Compound; Symmetry; Case; Functional; Remark; Theoretical energy band gap [eV]; expt.
La2Hf2O7; No. 12; -; HSE06; -; 5.67; La2Hf2O7 (Fd-3m): band gap 5.6 eV (film, photoconductivity)
SnGeSi6; Pm; -; rSCAN; doubtful: the gap is so narrow that the bands may be crossed or inverted; 0.07; -
WGe2; No. 139; +2% (001) biaxial strain; LDA; -; 0.00; -
BaAgSO; No. 47; -; PBEsol; -; 0.00; -